Calculated properties

[r²SCAN+rVV10] α-AlF3(01-12) with one added AlF3 unit, ligand transfer F* + AlCl2(CH3) → Cl* + AlFCl(CH3), which hands Cl to the added Al atom (originally bonded to 5 F), 1.92 nm² cell: length of the newly formed Cl-Al bond in the product = 2.34 Å